Calculations on SnGaON (Pca21) (temp. 600 K) with r2SCAN+rVV10 yield a frequency at 50% cumulative lattice thermal conductivity for 100 nm grains of 59 cm⁻¹ and a frequency at 90% cumulative lattice thermal conductivity for 100 nm grains of 191 cm⁻¹.

Calculations on sodium indate (R-3m) (temp. 600 K) with r²SCAN yield a frequency at 50% cumulative lattice thermal conductivity for 100 nm grains of 111 cm⁻¹ and a frequency at 90% cumulative lattice thermal conductivity for 100 nm grains of 215 cm⁻¹.

With r2SCAN+U, we obtain for MnNaCs2F6 (C2/m) (temp. 300 K) a frequency at 50% cumulative lattice thermal conductivity for 100 nm grains of 39 cm⁻¹ and a frequency at 90% cumulative lattice thermal conductivity for 100 nm grains of 122 cm⁻¹.

Calculations on CdCaBaSb2 (Cmc21) (temp. 300 K) with r2SCAN+rVV10 yield a frequency at 50% cumulative lattice thermal conductivity for 100 nm grains of 45 cm⁻¹ and a frequency at 90% cumulative lattice thermal conductivity for 100 nm grains of 108 cm⁻¹.

With r2SCAN+rVV10, we obtain for Ca2BrClF2 (P4mm) (temp. 600 K) a frequency at 50% cumulative lattice thermal conductivity for 100 nm grains of 80 cm⁻¹ and a frequency at 90% cumulative lattice thermal conductivity for 100 nm grains of 260 cm⁻¹.

With r2SCAN+U, we obtain for gadolinium orthochromite (Pnma) (temp. 300 K) a frequency at 50% cumulative lattice thermal conductivity for 100 nm grains of 78 cm⁻¹ and a frequency at 90% cumulative lattice thermal conductivity for 100 nm grains of 293 cm⁻¹.

With r²SCAN, we obtain for CuHg2AlS4 (I-4) (at 300 K) a frequency at 50% cumulative lattice thermal conductivity for 100 nm grains of 31 cm⁻¹ and a frequency at 90% cumulative lattice thermal conductivity for 100 nm grains of 159 cm⁻¹.

Calculations on bismuth orthophosphate (P21/m) (temp. 300 K) with r²SCAN yield a frequency at 50% cumulative lattice thermal conductivity for 100 nm grains of 62 cm⁻¹ and a frequency at 90% cumulative lattice thermal conductivity for 100 nm grains of 336 cm⁻¹.

Calculations on LiSr3Be3(BO3)3F4 (R3m) (at 300 K) with r²SCAN yield a frequency at 50% cumulative lattice thermal conductivity for 100 nm grains of 69 cm⁻¹ and a frequency at 90% cumulative lattice thermal conductivity for 100 nm grains of 361 cm⁻¹.

Calculations on PtSi3P2 (P1) (temp. 300 K) with r²SCAN yield a frequency at 50% cumulative lattice thermal conductivity for 100 nm grains of 86 cm⁻¹ and a frequency at 90% cumulative lattice thermal conductivity for 100 nm grains of 186 cm⁻¹.

Calculations on Cr4LaSe8 (R-3m) (temp. 600 K) with r²SCAN yield a frequency at 50% cumulative lattice thermal conductivity for 100 nm grains of 44 cm⁻¹ and a frequency at 90% cumulative lattice thermal conductivity for 100 nm grains of 99 cm⁻¹.

Calculations on TiSn(PO4)2 (P21/m) (at 300 K) with r²SCAN yield a frequency at 50% cumulative lattice thermal conductivity for 100 nm grains of 78 cm⁻¹ and a frequency at 90% cumulative lattice thermal conductivity for 100 nm grains of 321 cm⁻¹.